Computed values

α-cristobalite SiO₂(101) with a single-silanol density of 4.9 nm⁻², band of the Si-O stretch of O bonded to Hf and Si (mixed with the O-C stretch of CH3 bonded to O; one mode per cell) at the reacting site after the step O-H* + Hf(OMe)4 → O-Hf(OMe)3* + MeOH, cell covering 1.6 square nanometres / GGA-PBEsol (remark: not checked against measurements; the product may have lower forms) / out-of-plane IR intensity per cell: 560 km/mol
β-Si3N4(0001) with 6.0 F and 6.0 NH per nm², band of the antisymmetric Si-N stretch of NH bonded to two Si (mixed with the bend of NH bonded to two Si; Si-F stretch of F bonded to Si; 9 modes per cell), cell covering 1.5 square nanometres / r²SCAN+rVV10 (remark: not checked against measurements) / out-of-plane IR intensity per cell: 25 km/mol
otherwise H-covered Si(110), band of the Si-Si stretch of SiH3 bonded to Si (mixed with the Ge-Si stretch of SiH2 bonded to Ge and Si; one mode per cell) at the reacting site after the step Si2H6(g) → Si2H5* + H* (at two bonded surface atoms (bare Si and bare Ge)), 1.3 nm² cell / GGA-PBEsol (remark: not checked against measurements; the product may have lower forms) / out-of-plane IR intensity per cell: 2.5 km/mol
hydroxylated m-HfO₂(1̄11) surface (OH coverage: 2.3 nm⁻² terminal, 2.3 nm⁻² bridging), band of the bend of OH bonded to two Hf (mixed with the skeletal bend at Mo bonded to five F and two O; symmetric Mo-F stretch of F bonded to Hf and Mo; the lower in wavenumber of 2 such; one mode per cell) at the reacting site before the step O-MoF5* + H2O → O-MoF4(OH)* + HF (earlier: MoF6 binds at O-H and loses F as HF), cell covering 1.3 square nanometres / GGA-PBEsol (remark: not checked against measurements; other bonds also changed, which the equation doesn't show; less sure, as it couples to atoms that were held; rough, from few k-points) / per-cell infrared absorption intensity summed over x and y in the surface plane: 10 km/mol